Calculated properties

compound & case & theory & remark & result \\
\hline
pair of neutral Ti and Ru atoms in vacuum & most stable electronic state found, E = 0 for the dissociated atoms & scalar-relativistic CCSD(T) & not checked against measurements & V(r = 1.6 Å) -3.350 eV \\
substitutional aluminum (Al_In) with additional hydrogen near the a-Al$_{2}$O$_{3}$/a-In$_{3}$GaZn$_{2}$O$_{8}$ heterointerface & 2.3 angstroms inside the In$_{3}$GaZn$_{2}$O$_{8}$ (amorphous) from interface 1 & DFT (r2SCAN) & one site in one model; this method missed its lab check & O-H bond length, charge state +1 0.988 Å; ω$_{e}$ of the O-H stretch, charge state +1 3275 cm-1; anharmonic ν̃(O–H) stretch, charge state +1 2958 cm-1; harmonic O–²H stretching frequency, charge state +1 2384 cm-1; anharmonic O-D stretch wavenumber at charge state +1 2218 cm-1 \\
α-cristobalite SiO2(101) with 4.9 Si-H per nm² & aniline adsorbed, 1.63 nm² cell & optB88-vdW//r²SCAN+rVV10 & not checked against measurements & molecular ΔE$_{ads}$ (negative for binding) -0.58 eV \\
amorphous oxide with a metal composition of In:Ga:Zn = 1:3:2 & O atom (bonded to 1 In, 2 Ga and 1 Zn; to 1 In, 1 Ga and 2 Zn without the defect; 3.84 Å from the defect) at interstitial H (charge -1; as H on metal; nearest metals Ga at 1.6 Å, Ga at 2.4 Å, Zn at 2.4 Å, Ga at 2.8 Å and Zn at 2.9 Å) & DFT (r2SCAN) & not checked against measurements; a learned potential made the glass; usually not the lowest form at this charge; includes a lasting rearrangement of the glass; without the cell's charged background, about 0.2 eV higher per unit of positive charge; with the core hole its sign may differ & initial-state contribution to the O 1s binding energy shift from the average over O atoms in the defect-free film -0.15 eV; initial-state oxygen 1s core-electron binding energy minus that of the same atom without the defect 0.03 eV \\